{"compound": "chalcopyrite copper gallium telluride", "system": "no spin", "method": "r²SCAN+rVV10", "calculated least direct gap [eV]": 0.79, "measured": "CuGaTe2 (I-42d): band gap 1.24 eV (300 K, p-type)"}